Calculated properties

HSE06 gives rhombohedral BrF6Rb in R-3m a volume of 17.4 Å³/atom. r2SCAN gives orthorhombic Mg4PbPt2SnSr2 in Amm2 a volume of 25.0 Å³/atom. HSE06 predicts that ScHf4N4 in I4/m has a volume of 12.9 Å³/atom. LDA predicts that trigonal InS3Si in P-31m ((0001) biaxial strain, ε = -0.5%) has a volume of 20.6 Å³/atom.